B3LYP-D4/C-PCM with 12 explicit outer waters run on aqueous [Hf(HO2)2(O2)(OH)2]²⁻, pentagonal bipyramidal, singlet, ligand bound by 4 O and 1 OH, protonated at O and coordinated O; ligand, in any protonation state: peroxide finished: ⟨r(Hf–O_lig)⟩ = 2.123 Å, mean bond length from Hf to the ligand's OH = 2.331 Å, d_avg(Hf–OH) = 2.097 Å, H-bond count with outer waters (solute as donor) = 2, number of H-bonds accepted by the solute from the outer waters = 11